DFT results

Crystal	Symmetry	Functional	Remark	ΔH_mix relative to HfS (P63/mmc) and FeS (P63/mmc) [meV/atom]
HfFeS2	P-31m	DFT (r2SCAN)	not the ground state; doubtful: the cell and its end members may not have kept one structure	-123.7
Hf5FeS6	P-31m	optPBE-vdW	not the ground state; doubtful: the cell and its end members may not have kept one structure	19.99